B3LYP-D4/C-PCM run on third transition state in the aqueous cleavage of the Si-F bond of Si(OSiH3)2(OH)-F (a cluster model of fluorinated SiO2) by water (helped by HF), 3 further explicit waters, etchant at 1 mol/L, associative path; at this point: Si-F breaks and H transfer finished: Si–F(leaving group) distance = 2.130 Å, imaginary frequency (absolute value) = 133 cm⁻¹
DFT-HSE06 run on wurtzite-type GaN with strontium substituted on 8.33% and germanium on 8.33% of the cation sites, stress-free, one quasi-random Ga40Sr4Ge4N48 cell (remark: not checked against measurements) finished: unit-cell edge length a = 3.241 Å, cell length c = 5.269 Å
harmonic transition-state theory on optB88-vdW//rev-vdW-DF2 run on elementary step NH3* + O* → NH2* + OH* on Co(0001) (remark: the same calculation in rev-vdW-DF2 missed its lab check on barriers; a lower minimum lies just before the saddle) finished: log10 of the forward rate constant in site⁻¹ s⁻¹ at 200 °C and unit coverages = 4.1, log10 of the forward rate constant in site⁻¹ s⁻¹ at 300 °C and unit coverages = 5.6, log10 of the forward rate constant in site⁻¹ s⁻¹ at 400 °C and unit coverages = 6.7
PBE0-D3(BJ)//ωB97X-D3(BJ) run on gas-phase DEA reaction InF2(NH2) + e⁻ → InF(NH2)⁻ + F (remark: not checked against measurements) finished: thermochemical threshold at 0 K = 2.17 eV
rev-vdW-DF2//r2SCAN+rVV10 run on native oxide of Co metal (wurtzite CoO(0001) model, 5.7 bridging OH groups per nm²), reaction C5H7O2* + H* → Hacac at a full inhibitor layer of acetylacetone (enol) (bound by Hacac + OH* → C5H7O2* + H2O; 2.8 per nm²), 1.40 nm² cell (remark: r2SCAN+rVV10 missed its lab check on layers' densities and losses; this method nearly closes the oxide's gap) finished: reaction barrier = 1.35 eV, energy of reaction to the adsorbed products = 0.92 eV, energy change of reaction, with the gaseous product released from the surface = 1.87 eV, desorption energy of the gaseous by-product = 0.95 eV
scalar-relativistic CCSD(T) run on single gas-phase pair of neutral He and I atoms, lowest electronic state found, classical scattering by the repulsive part of the potential, by centre-of-mass energy (remark: not checked against measurements) finished: σm at 100 eV = 1.90 Å², σm at 300 eV = 0.958 Å², σm at 1000 eV = 0.378 Å², σm at 3000 eV = 0.141 Å²
DFT-r2SCAN run on amorphous InGaZnO_x (In/Ga/Zn molar ratio 4/1/1), O atom (bonded to 2 In and 2 Ga; 3.85 Å from the defect) at an O vacancy (charge +2; the missing O was bonded to 4 In; nearest metals In at 2.3 Å, In at 2.3 Å, In at 2.5 Å, In at 2.6 Å and Ga at 3.7 Å) (remark: such values missed their lab check; a learned potential made the glass; the sign means little, as η is near 1) finished: ¹⁷O NMR quadrupolar coupling parameter C_Q = -2.57 MHz, electric-field-gradient (EFG) asymmetry η = 0.90
DFT-r2SCAN run on 1.85 at.% Ga-substituted Si (Fd-3m, impurity density 9.2×10²⁰ cm⁻³), periodic array of neutral dopants, at the undoped r2SCAN lattice, no spin-orbit coupling (remark: not checked against measurements) finished: ratio of free-hole concentration to dopant concentration = 1
r2SCAN+rVV10 run on Mo(110) with half a monolayer of O adsorbed at three-fold hollows in a (2×1) pattern, O atom (in CHO2; bonded to C, and to Mo of the surface; accepting an H bond from O) of reacted HCOOH (split into CHO2 (on Mo) and H (on O)), coverage 0.89 per nm² (remark: other products may be lower) finished: interatomic distance between bonded O and C atoms = 1.25 Å, O(adsorbate)-Mo(surface) bond distance = 2.20 Å, length of the hydrogen bond accepted from oxygen, measured between H and the acceptor = 2.02 Å, vertical distance above the highest heavy atom of the adsorbate-free surface = 0.9 Å
PBEsol on r2SCAN geometries run on Si [Fd-3m], coherent twin boundary on (111), under 3% tensile strain along the plane's normal, counting the work against that constant stress (remark: not checked against measurements) finished: planar fault energy = 0.9 mJ/m²
HSE06 on r2SCAN+rVV10 geometries run on freestanding ZrO2 membrane with (-101) faces and 8 cation layers, derived from the monoclinic P21/c polymorph, at -1.5% biaxial strain, bare (remark: not checked against measurements; the k-mesh can miss a band edge) finished: depth of the bulk conduction band minimum below the mean vacuum level of the two faces = 2.33 eV
RPBE//rev-vdW-DF2 run on reaction H2* → 2 H* on Si-terminated HfSi(210) (axes b < c < a) (remark: not checked against measurements) finished: reaction energy for separately adsorbed reactants and products = 0.03 eV
DFT-HSE06 run on 4H-SiC, V(Si)–V(C) complex, 4H polytype, charge -3, spin 1/2, on the hexagonal site of C and the quasi-cubic site of Si, about Cs symmetry, nucleus: C with 4 Si at 1.87 to 1.91 Å, 1.87 Å from the atom with the most spin finished: principal ¹³C hyperfine coupling constant of smallest magnitude = 6.38 MHz, intermediate-magnitude principal value of the ¹³C hyperfine tensor = 6.42 MHz, largest-magnitude principal value of the ¹³C hyperfine tensor = 16.3 MHz, core-polarization contribution to the ¹³C isotropic hyperfine coupling constant = -2.48 MHz
detailed balance with unit sticking on rev-vdW-DF2 run on Al/Ni-terminated NiAl(110) with adsorbed AlCl2F (remark: this method missed its lab check on binding energies) finished: desorption rate constant at 200 °C, log10(k/s⁻¹) = -1.2, desorption rate constant at 300 °C, log10(k/s⁻¹) = 1.9, desorption rate constant at 400 °C, log10(k/s⁻¹) = 4.1
r2SCAN+rVV10 on rescaled rev-vdW-DF2 geometries run on Al(111) with one Al atom 4.7 Å below the surface replaced by Ag (remark: the same calculation in rev-vdW-DF2 missed its lab check on pure metals) finished: substitutional formation energy E_form (Ag supplied by solid silver, Al removed to solid aluminum) = 0.31 eV
a mean-field microkinetic model on r2SCAN+rVV10//rev-vdW-DF2 (worse than guessing on published processes) run on Rh deposition on an Rh(111) substrate by thermal ALD with sequential exposures to Rh(CH2CHCH2)3 and then H2, doses: 10 Pa for 2 s then 100 Pa for 10 s, with 5 s purges (remark: this model missed its lab check; the model has no sink for the precursor's carbon, so any that stays limits growth; the slab's lower magnetic state isn't used; self-limited growth) finished: net Rh loading per cycle at T = 100 °C = 0.51 atoms/nm², net Rh loading per cycle at T = 200 °C = 1.3 atoms/nm², net Rh loading per cycle at T = 300 °C = 1.3 atoms/nm², net Rh loading per cycle at T = 400 °C = 1.3 atoms/nm²